First-principles data

We ran EAM (force field) on orthorhombic Ta1 Ti3 W4 (space group Cmm2, #35) and found that its lowest zone-centre optic mode frequency (negative when imaginary) is 27.03 cm-1.
When rhombohedral Ga1 In4 Se2 Te3 (space group R3m, #160) is calculated with DFT (PBEsol), the lowest zone-centre optic mode frequency (negative when imaginary) is 34.66 cm-1.
We ran PET-OMAD-S (machine-learned potential) on monoclinic Ca4 Cu1 Ir1 (space group C2/c, #15) and found that its lowest zone-centre optic mode frequency (negative when imaginary) is 26.24 cm-1.
We ran PET-OMAD-S+D3(BJ) (machine-learned potential) on orthorhombic Al2 S1 Se2 (space group Imm2, #44) and found that its lowest zone-centre optic mode frequency (negative when imaginary) is 71.63 cm-1.